orthorhombic Sr₂Pd₄CuGe₃ [C222], silver incorporated on the palladium sublattice (site 2 of 3), site fraction 1/12 by DFT (r2SCAN) -> unit-cell edge length a 6.173 Å, unit-cell parameter b 6.183 Å, lattice parameter c 10.24 Å, mean distance between the dopant and its 4 nearest neighbours 2.625 Å, ΔV/V (per-atom volumes) 0.602 %
triclinic Ge₂BiNbO₆ [P1] by rev-vdW-DF2 -> unit-cell edge length a 5.472 Å, unit-cell parameter b 5.473 Å, lattice parameter c 7.000 Å, density 5.566 g/cm³, mean nearest-neighbor separation 2.031 Å, average nearest-neighbor distance around Nb (CN = 6) 2.013 Å
cubic ordered Cs₀.₇₅Rb₀.₂₅Br [Im-3m] by DFT (r2SCAN) -> unit-cell edge length a 8.567 Å
cubic NaRa₂O₆At [Fm-3m] by DFT (r2SCAN) -> unit-cell edge length a 8.644 Å
orthorhombic Zr₄GaC₂ [Cmcm] by DFT (r2SCAN) -> unit-cell edge length a 3.424 Å, unit-cell parameter b 11.36 Å, lattice parameter c 11.87 Å
tetragonal Nb₈N [P4₂/mnm], sulfur incorporated on the nitrogen sublattice, site fraction 1/4 by DFT (r2SCAN) -> unit-cell edge length a 9.648 Å, lattice parameter c 3.301 Å, mean distance between the dopant and its 6 nearest neighbours 2.359 Å, ΔV/V (per-atom volumes) 2.109 %
monoclinic Na₂GaF₅ [C2/m] by hybrid DFT (HSE06) -> unit-cell edge length a 6.622 Å, unit-cell parameter b 10.35 Å, lattice parameter c 3.792 Å, density 3.284 g/cm³, mean nearest-neighbor separation 2.006 Å, average nearest-neighbor distance around Ga (CN = 6) 1.892 Å
rhombohedral BaNi₄O₈ [R-3m], cobalt incorporated on the nickel sublattice (site 1 of 2), x_Co = 6.25% by DFT (PBEsol) -> unit-cell edge length a 5.651 Å, lattice parameter c 18.51 Å, mean distance between the dopant and its 6 nearest neighbours 1.875 Å, ΔV/V (per-atom volumes) -0.477 %
trigonal Hf₂Nb₄CN₅ [P3m1] by DFT (r2SCAN) -> unit-cell edge length a 3.045 Å, lattice parameter c 16.54 Å
chalcopyrite zinc silicon arsenide, germanium incorporated on the zinc sublattice, x_Ge = 10% by DFT (r2SCAN) -> unit-cell edge length a 5.648 Å, lattice parameter c 10.92 Å, mean distance between the dopant and its 4 nearest neighbours 2.626 Å, ΔV/V (per-atom volumes) 1.464 %
tetragonal Ti₂VCN₂ [I4mm], oxygen incorporated on the carbon sublattice, site fraction 1/5 by DFT (r2SCAN) -> unit-cell edge length a 2.989 Å, lattice parameter c 12.73 Å, mean distance between the dopant and its 6 nearest neighbours 2.193 Å, ΔV/V (per-atom volumes) 1.034 %
tetragonal ordered Mg₀.₂Cd₀.₈O [I4/m] by DFT (r2SCAN) -> unit-cell edge length a 7.335 Å, lattice parameter c 4.640 Å, density 7.370 g/cm³, mean nearest-neighbor separation 2.226 Å, average nearest-neighbor distance around Cd (CN = 6) 2.353 Å